Simulation summary

At the MACE-MPA-0 (machine-learned potential) level, PtPdSi$_{2}$ in P2$_{1}$/m, #11 shows a volume of 15.0 A^3/atom.
According to PET-OMat-S (machine-learned potential), BaSrMoWO$_{6}$ in P4/mmm, #123 (2 + 2 superlattice) has a volume of 14.0 A^3/atom.
At the SevenNet-0 (machine-learned potential) level, B$_{2}$TaNbO$_{8}$ in Pmma, #51 (2 + 2 superlattice) shows a Voigt–Reuss–Hill shear modulus of 138.6 GPa, an E$_{Hill}$ of 350.4 GPa, a Poisson's ratio (Voigt–Reuss–Hill average) of 0.264, a polycrystalline P-wave velocity of 8.217 km s⁻¹, a transverse acoustic velocity v$_{T}$ in polycrystalline form of 4.653 km s⁻¹ and a Debye temperature Θ$_{D}$ from the average sound velocity of 736.5 K.
According to PBE, CoNiAl2 in P4/mmm has an electronic DOS in a window of about ±0.4 eV centered on the Fermi energy of 0.537 states/eV per atom, a spin polarization near the Fermi level of 1.43 % and a largest local spin magnetic moment μ$_{spin}$ of 0.449 μ_B.
According to CHGNet 0.3.0 (machine-learned potential), MnFeC$_{2}$O$_{6}$ in R-3, #148 (1 + 1 superlattice) (remark: not the ground state) has a K$_{0}$ of 78 GPa.
According to MACE-MPA-0 (machine-learned potential), Pt2GeSi in Pmc21 has a Debye temperature Θ$_{D}$ from the average sound velocity of 269.8 K.
At the LDA (VWN) level, a nanosheet of ZrTe$_{2}$ (two layers, turned 180°, Te over Te) shows an electronic DOS in a window of about ±0.2 eV centered on the Fermi energy of 0.315 states/eV per atom.
According to optB86b-vdW, InAlO$_{3}$ in Cm, #8 has an average electron effective mass of 0.28 mₑ.
At the PET-OMAD-S (machine-learned potential) level, ScInN2 in P3m1 (2 + 2 superlattice) shows an E$_{f}$ of -0.90 eV atom⁻¹.
At the HSE06@PBE level, a sheet of In2SeS (two layers, parallel, S over a hollow) shows a calculated lowest direct band-gap energy E$_{dir}$ of 1.873 eV.
At the LDA (VWN) level, TiCoPtAl in Pmmm, #47 (remark: doubtful: the average over energy may be far from the value at the Fermi level itself, and can even change the other way) shows an electronic DOS in a window of about ±0.4 eV centered on the Fermi energy of 1.014 states/eV per atom.
At the r²SCAN+D3(BJ) level, a nanosheet of InTe (two layers, turned 180°, Te over a hollow) shows a binding energy per unit area between the two layers of 0.231 J/m2.
According to LDA, HfZrCl$_{8}$ in P2, #3 (1 + 1 superlattice) (remark: doubtful: it includes the strain energy of another functional's geometry) has an E$_{f}$ of -2.03 eV atom⁻¹.
At the PBE+D3(BJ) level, a nanosheet of InGaSSe (two layers, turned 180°, Se over Ga) shows an IP of 5.88 eV.
At the PBE+SOC level, BaFCl in P4/nmm, #129 shows a hole conductivity effective mass (directional harmonic mean) of 1.536 mₑ.
At the PET-OMat-S (machine-learned potential) level, Ta$_{3}$Nb$_{3}$Sb$_{2}$ in R32, #155 (1 + 1 superlattice) shows an E$_{f}$ of -0.17 eV atom⁻¹.